Calculated properties

Within r2SCAN + Landauer transport, Al at the Σ9 (114)[1-10] symmetric tilt grain boundary in fcc Ir (substituting for Ir, 0.8 solute atoms per nm²) (remark: this method missed its lab check on pure metals' clean boundaries; a lower structure may exist; may not be converged) is found to have a solute contribution to the specific grain boundary resistance of 0.027 fΩ m², a Sharvin-corrected specific resistance of 0.577 fΩ m², a R̄ of 54.1 % and a ballistic Landauer conductance per unit area of 0.9374 ×10¹⁵ S/m². Within LAK + Landauer transport, H in bcc W (at the Σ13 (510)[001] STGB) (interstitial occupancy, solute areal density of 3.91×10¹⁴ cm⁻²) (remark: the same calculation in r2SCAN missed its lab check on pure metals' clean boundaries; may not be converged) is found to have a solute contribution to the specific grain boundary resistance of -0.095 fΩ m², a Sharvin-corrected specific resistance of 0.762 fΩ m², a R̄ of 37.2 % and a ballistic Landauer conductance per unit area of 0.4877 ×10¹⁵ S/m².